Calculated properties

Q: What does r2SCAN+U give for Au3Ni2Cs5O10 (P1, No. 1)?
A: The density is 5.17 g/cm³ and the ΔE vs. competing phases is 42 meV per atom.

Q: What does r2SCAN+rVV10 give for Ga2Li3I6 (P-31m, No. 162)?
A: The net spin moment is 0.00 μ_B/atom.

Q: What does r²SCAN give for W2V2Ba6O17 (R-3m, No. 166)?
A: The net spin moment is 0.00 μ_B/atom.

Q: What does GGA-PBEsol give for Ca2BN2Cl (R-3m)?
A: The E_form is -1.58 eV atom⁻¹.

Q: What does GGA-PBEsol give for Zr3P (Pnma, No. 62)?
A: The density is 6.58 g/cm³ and the electronic density of states at the Fermi level N(E_F) is 0.90 per eV per atom.

Task: estimate the r2SCANh result for RuCa2H4 (I4/mmm, No. 139).
Answer: E_form -0.60 eV atom⁻¹

Task: estimate the GGA-PBE result for Cr2SiO4 (Fddd).
Answer: net spin moment 0.00 μ_B/atom

Task: estimate the HSE result for BrCl (P-1).
Answer: theoretical lowest direct bandgap 2.47 eV

Q: What does r²SCAN give for Fe2LiN2 (Cc, No. 9)?
A: The net spin moment is 0.00 μ_B/atom.

Task: estimate the r²SCAN result for Cu2Ba2O5 (Pmmm, No. 47).
Answer: density 6.29 g/cm³, E_coh per atom 4.57 eV atom⁻¹ and electronic density of states at the Fermi level N(E_F) 0.432 per eV per atom

Task: estimate the GGA-PBE result for TaTlSe3 (P63mc, No. 186).
Answer: density 7.30 g/cm³, ΔE vs. competing phases 52 meV per atom, E_coh per atom 4.21 eV atom⁻¹ and electronic density of states at the Fermi level N(E_F) 0.151 per eV per atom

Task: estimate the GGA-PBE result for Ti3Fe2Al3 (P4/mmm).
Answer: atomic volume 14.3 Å3/atom

Task: estimate the r²SCAN result for CdHg4Pb2F10 (P4/mmm, No. 123).
Answer: density 8.83 g/cm³, ΔE vs. competing phases 27 meV per atom and E_coh per atom 2.97 eV atom⁻¹

Q: What does r²SCAN give for Zr2EuSrO6 (Cmmm, No. 65) (remark: the magnetic order is undecided)?
A: The largest atomic magnetic moment is 6.77 Bohr magnetons, the saturation magnetisation μ_0M_s is 0.00 T, the modulus of the electron spin polarization P(E_F) is 0.0 % and the energy by which FM order is favored over the best competing order is -1 meV per magnetic atom.

Q: What does r2SCAN+U+rVV10 give for WOCl2 (P42/mcm, No. 132)?
A: The theoretical band gap is 1.38 eV.

Task: estimate the r2SCAN+U result for Cs3NiO6 (P-1, No. 2).
Answer: E_form -1.10 eV atom⁻¹

Task: estimate the RPBE against the same mixture result for Sr3Ta5O15 (P4/mmm) (compare: mixture).
Answer: E_RPBE(compound) − E_RPBE(competing-phase mixture) 30 meV per atom

Task: estimate the r²SCAN result for Eu2HBr4 (R-3m, No. 166).
Answer: atomic volume 28.6 Å3/atom

Task: estimate the a test of r2SCAN+U's magnetic order (no splitting calculated) result for MoBaO3 (C2/c, No. 15).
Answer: average altermagnetic spin splitting (HSE06) 0.000 eV

Task: estimate the HSE result for ScCuSiSe4 (I-4, No. 82).
Answer: theoretical band gap 2.26 eV

Task: estimate the r²SCAN result for TiCoNa2O4 (P2/c, No. 13) (element: Na).
Answer: energy above hull after full Na removal 187 meV per atom

Task: estimate the r²SCAN result for Ga2Co2S5 (C2, No. 5).
Answer: theoretical band gap 1.24 eV

Task: estimate the r2SCAN+rVV10 result for BeBa2Ge3 (P6/mmm, No. 191).
Answer: E_form -0.55 eV atom⁻¹

Task: estimate the GGA-PBE result for MgNi (P4/mmm).
Answer: E_form -0.14 eV atom⁻¹

In the lab, Cu3KS2 (C2/m) shows a density of 4.46 g/cm³ (CsAg3S2 type, X-ray density, X-ray diffraction).
Q: What does r²SCAN give for Cu3KS2 (C2/m, No. 12)?
A: The density is 4.58 g/cm³, the ΔE vs. competing phases is 23 meV per atom and the E_coh per atom is 3.65 eV atom⁻¹.

Task: estimate the PBE+U result for LiMnFe4O8 (C2/m).
Answer: net spin moment 0.29 μ_B/atom

Q: What does r²SCAN give for SnVTi (I4mm, No. 107)?
A: The E_form is -0.23 eV atom⁻¹.

Q: What does HSE give for UGdBa2O6 (Fm-3m, No. 225)?
A: The theoretical lowest direct bandgap is 3.91 eV.

Q: What does GGA-PBE give for Pd2ZrSn (Fm-3m)?
A: The net spin moment is 0.00 μ_B/atom.

Task: estimate the GGA-PBE result for tetragonal Heusler GaMnPt2.
Answer: largest atomic magnetic moment 3.71 Bohr magnetons, saturation magnetisation μ_0M_s 0.81 T, modulus of the electron spin polarization P(E_F) 3 % and energy by which FM order is favored over the best competing order 53 meV per magnetic atom

Task: estimate the r2SCAN+U result for Cs5Co2O8 (C2/m, No. 12).
Answer: E_form -1.28 eV atom⁻¹

Task: estimate the r2SCAN+rVV10 result for Hg3TlO2F3 (C2, No. 5).
Answer: E_form -1.17 eV atom⁻¹